First-principles data

## zinc-blende AlN, under 9 GPa pressure
vdW-DF-cx results
electron effective mass: 0.36 m_0

## Sc2In2BN5 (space group R3m)
r2SCAN meta-GGA results
electron effective mass: 0.38 m_0

## BaLi2HfSe4 (space group I-42m, #121)
DFT-LDA results
electron effective mass: 0.79 m_0

## Ga2Te2ClBr (space group P1), P1 order
rVV10 results
electron effective mass: 0.33 m_0

## Sr4PbSnS6 (space group C2/m, #12)
EV93 results
remark: doubtful
electron effective mass: 0.26 m_0

## HfTiO4 (space group Pm, #6), same cell size and shape as HfZrO4
TASK results
electron effective mass: 2.49 m_0

## PbH3BrClF (space group Pnma, #62)
SOGGA11 results
electron effective mass: 2.41 m_0

## BeHg3S4 (space group P-43m, #215), under 1 GPa pressure
DFT (PBEsol) results
electron effective mass: 0.09 m_0